We ran DFT-PBEsol on a Ga_Co center in AlCo2Fe in Fm-3m (1-in-16 replacement) and found that its DOS within ~0.4 eV of EF is 0.551 states/eV per atom, its degree of spin polarisation around EF is -25.54 %, its M_tot per cell is 39.29 μ_B and its highest spin moment of any atom is 2.762 μ_B.

When an As_S center in pyrite-type RuS2 (1-in-16 replacement) is calculated with LAK (remark: doubtful: it includes the strain energy of another functional's geometry), the substitution energy E_sub is 1.41 eV.

When the (100) surface of HfS in I41md (11.8 Å film) is calculated with DFT-r2SCAN, the specific surface energy is 1.73 J/m².

When Bi substituting for Sn (5-fold site) in SrRh2Sn2 in Cmme (1 in 12) is calculated with optB88-vdW (remark: doubtful: it includes the strain energy of another functional's geometry), the substitution energy E_sub is 0.66 eV.

We ran DFT-HSE06 on Li2Te3U in C2/m and found that its computed band gap is 1.26 eV.

We ran DFT-r2SCAN on Al3CoCuRu in I4/mmm and found that its mass per unit volume is 6.739 g cm⁻³, its mean NN distance is 2.509 angstrom, its a-axis lattice constant is 4.145 angstrom, its length of lattice vector c is 17.46 angstrom, its mean separation ⟨d⟩ between ruthenium and its 14 closest neighbors is 2.690 angstrom and its mean separation ⟨d⟩ between cobalt and its 14 closest neighbors is 2.692 angstrom.

When AgBa2Sb4Zn3 in C222 is calculated with rMS-RPBEl, the DOS within ~0.4 eV of EF is 0.245 states/eV per atom.

When GeNiSiY in Cmcm is calculated with PET-OMat-S (machine-learned potential), the E_form is -0.81 eV atom⁻¹.